When B_Si in silicon ditelluride (space group C2/c) (1-in-12 replacement) is calculated with rVV10, the substitutional energy is 1.4 eV.

We ran r²SCAN+SOC on Sr_Ba in BaPt₂Zn₂ (space group I4/mmm) (1-in-5 replacement) and found that its substitutional energy is -0.2 eV.

We ran DFT-r2SCAN on Mg_Ti (site 1 of 2) in Ti₃Sn (space group I4/mmm) (1-in-27 replacement) and found that its substitutional energy is 0.2 eV.

When In_Zn in Cd₃ZnSe₃Te (space group Pm) (1-in-4 replacement) is calculated with DFT-HSE06, the substitutional energy is 1.5 eV.

We ran DFT-PBEsol on As_S (site 4 of 4) in Cd₄HgS₄Se (space group P1) (1-in-12 replacement) and found that its substitutional energy is 1.8 eV.

We ran DFT-r2SCAN on Ca substituting for Mg in MgLa2PtO6 (space group P21/c) (1 in 4) and found that its substitutional energy is 0.2 eV.

We ran DFT (LDA) on Co_Zn in kesterite Cu₂ZnGeTe₄ (1-in-4 replacement) (remark: doubtful: it includes the strain energy of another functional's geometry) and found that its substitutional energy is 1.7 eV.

We ran AM05 on Pd_Ti in HfGa2-type TiAl₂ (1-in-8 replacement) (remark: doubtful: it includes the strain energy of another functional's geometry) and found that its substitutional energy is 0.1 eV.

When vanadium at the Si position in CdI2-type silicon disulfide (space group P3̄m1) (1-in-9 replacement) is calculated with optPBE-vdW, the substitutional energy is -0.4 eV.

When Cu_Pt in Mg₅YPt (space group Cmcm) (1-in-6 replacement) is calculated with DFT-r2SCAN, the substitutional energy is 2.3 eV.

We ran DFT-r2SCAN on Zn_Al in WFe₄Al (space group F4̄3m) (1-in-4 replacement) and found that its substitutional energy is 0.9 eV.

When Co substituting for Rh in YRhAl4Ge2 (space group R-3m) (1 in 4) is calculated with OFR2 (remark: doubtful: it includes the strain energy of another functional's geometry), the substitutional energy is 1.1 eV.

We ran r²SCAN+rVV10 on Mn substituting for Zn (site 3 of 4) in Cd3Zn4O7 (space group Cm) (1 in 12) and found that its substitutional energy is -0.6 eV.

We ran SevenNet-l3i5 (machine-learned potential) on I_Se (next to 3 Mn and 1 Ti) in Mn₂TiSe₄ (space group P1) (1-in-20 replacement) and found that its substitutional energy is 0.6 eV.

We ran DFT-r2SCAN on W_Nb in NbAsTe (space group C2/m) (1-in-10 replacement) and found that its substitutional energy is 2.2 eV.

We ran r²SCAN+rVV10 on Ni_Ir in Ir₃In₇ (space group Im3̄m) (1-in-12 replacement) and found that its substitutional energy is -0.1 eV.

When Ir substituting for Pt in PtAgF4 (space group Fmmm) (1 in 4) is calculated with DFT-r2SCAN (remark: doubtful: it includes the strain energy of another functional's geometry), the substitutional energy is -0.4 eV.

We ran DFT (LDA) on Hf_Sr in BaSr₂Pd (space group Cmcm) (1-in-12 replacement) (remark: doubtful: it includes the strain energy of another functional's geometry) and found that its substitutional energy is 1.7 eV.

When As substituting for N (site 4 of 4) in GaAl3N4 (space group Cc) (1 in 16) is calculated with DFT-PBEsol, the substitutional energy is 5.1 eV.

We ran DFT-PBEsol on Zn substituting for Cd (next to 4 Te) in Cd3Hg2STe4 (space group P1) (1 in 9) and found that its substitutional energy is -0.1 eV.

When Ge_Sb (next to 3 S and 3 Te) in Sb₂S₂Te (space group R3m) (1-in-14 replacement) is calculated with r²SCAN+D3(BJ) (remark: doubtful: the cells may differ in a second way, such as a distortion that only some of them made, so their differences needn't come from the stated change), the substitutional energy is 0.2 eV.

We ran MACE-MPA-0 (machine-learned potential) on As_S (site 2 of 3) in Cd₆S₅Se (space group P1) (1-in-15 replacement) and found that its substitutional energy is 1.4 eV.

We ran rev-vdW-DF2 on Nb_Ru in Ru₂Al₃ (space group I4/mmm) (1-in-10 replacement) (remark: doubtful: it includes the strain energy of another functional's geometry) and found that its substitutional energy is 1.6 eV.

When Nb_Pt in platinum ditelluride (space group C2/m) (1-in-12 replacement) is calculated with optB88-vdW (remark: doubtful: it includes the strain energy of another functional's geometry), the substitutional energy is 0.3 eV.

When Ga_Al (6-fold site) in Pt₂Al₃ (space group P3̄m1) (1-in-27 replacement) is calculated with SCAN (remark: doubtful: it includes the strain energy of another functional's geometry), the substitutional energy is 1.0 eV.

We ran DFT-HSE06 on Ga_Ni in shandite Ni₃Pb₂S₂ (1-in-12 replacement) (remark: doubtful: it includes the strain energy of another functional's geometry) and found that its substitutional energy is 1.5 eV.

When Cd_Sb in LaAuSb (space group P6₃/mmc) (1-in-12 replacement) is calculated with DFT-PBEsol, the substitutional energy is 1.6 eV.

When K substituting for Cs in CsLiCdTe2 (space group I-4m2) (1 in 9) is calculated with DFT-HSE06, the substitutional energy is 0.3 eV.

We ran DFT-r2SCAN on Ag_Nb in lithium niobite (space group P6₃/mmc) (1-in-8 replacement) and found that its substitutional energy is 6.5 eV.

We ran DFT-PBEsol on Ce_La in LaAlWO₆ (space group P312) (1-in-6 replacement) and found that its substitutional energy is 0.7 eV.

We ran SevenNet-0 (machine-learned potential) on In_Hg in HgGa₂Se₃Te (space group P1) (1-in-5 replacement) and found that its substitutional energy is -0.6 eV.

We ran PET-OMat-S (machine-learned potential) on Cu substituting for Ni in V7Ni (space group Im-3m) (1 in 4) and found that its substitutional energy is 0.9 eV.